Calculated properties

DFT (LDA) predicts that VPtGa (space group P6$_3$/mmc) (remark: not the ground state; doubtful) has an electronic density of states near the Fermi level (within about 0.2 eV) of 1.098 states/eV per atom.
BLYP predicts that MoPt$_2$Ni (space group P4/mmm) has an electronic density of states near the Fermi level (within about 0.2 eV) of 1.451 states/eV per atom, a Fermi velocity averaged over the Fermi surface of 2.646 10⁵ m/s, a degree of spin polarisation around E$_F$ of 4.68 % and a largest on-site spin moment of 0.605 Bohr magnetons.
DFT-r2SCAN predicts that PdAu$_2$Zn$_2$ (space group R$\bar{3}$m) (at 1.5 GPa) has an electronic density of states near the Fermi level (within about 0.2 eV) of 0.209 states/eV per atom.
PBEsol+SOC gives Ca$_2$LaCu (space group P4mm) an electronic density of states near the Fermi level (within about 0.2 eV) of 1.292 states/eV per atom.
DFT-PBEsol gives hcp Ir (space group P6$_3$/mmc) (+1.2% biaxial strain in the (11-20) plane) an electronic density of states near the Fermi level (within about 0.2 eV) of 1.183 states/eV per atom, a Fermi velocity averaged over the Fermi surface of 5.327 10⁵ m/s, a strain energy of 9.134 meV atom⁻¹ and an avg. in-plane stress (+ = tension) of 8.437 GPa.
DFT-r2SCAN predicts that Al (space group P6/mmm) has an electronic density of states near the Fermi level (within about 0.2 eV) of 0.396 states/eV per atom and a Fermi velocity averaged over the Fermi surface of 14.45 10⁵ m/s.
mBEEF gives SnPbGe$_2$Te$_6$ (space group P312) (+0.5% biaxial strain in the (0001) plane) an electronic density of states near the Fermi level (within about 0.2 eV) of 0.276 states/eV per atom.
DFT-HSE06 predicts that Mg5PdGa (space group P4/mmm) has an electronic density of states near the Fermi level (within about 0.2 eV) of 0.274 states/eV per atom.
WC predicts that In$_3$N$_2$As (space group I$\bar{4}$m2) has an electronic density of states near the Fermi level (within about 0.2 eV) of 0.179 states/eV per atom.
vdW-DF3-opt2 predicts that Si$_3$C (space group Imm2) (-3% biaxial strain in the (001) plane) has an electronic density of states near the Fermi level (within about 0.2 eV) of 0.206 states/eV per atom, a strain energy of 17.86 meV atom⁻¹ and an avg. in-plane stress (+ = tension) of -6.132 GPa.
DFT-PBEsol gives Ti$_2$HfNbC$_4$ (space group P4mm) (on the lattice of Ti2TaNbC4) an electronic density of states near the Fermi level (within about 0.2 eV) of 0.246 states/eV per atom.
WC predicts that SrScPt$_2$Ga$_4$ (space group Amm2) has an electronic density of states near the Fermi level (within about 0.2 eV) of 0.516 states/eV per atom.